Computed values

Na2CaCl4 in Pbam, #55
functional: HSE06
computed Eg: 6.5 eV

La11AgAl6B60 in Pmm2, #25
functional: r²SCAN
modulus of rigidity: 110 GPa
elastic modulus: 265 GPa

Ca2MnVO6 in P21/c
functional: r²SCAN
modulus of rigidity: 103 GPa
elastic modulus: 262 GPa

Rb2MgZn2Si2H10 in P-1
functional: HSE06
computed Eg: 4.3 eV

ScNi3 in P-4m2
functional: r²SCAN
modulus of rigidity: 77 GPa
elastic modulus: 200 GPa

Ca2ZnGeO5 in Pnma
functional: PBEsol
modulus of rigidity: 40 GPa
elastic modulus: 105 GPa

LiZnSiO3(OH) in P21
functional: r2SCAN+D4
enthalpy of formation: -2.2 eV/atom

NaTaS2 in P63/mmc, (0001) surface
functional: r²SCAN
ionization potential (IP): 2.0 eV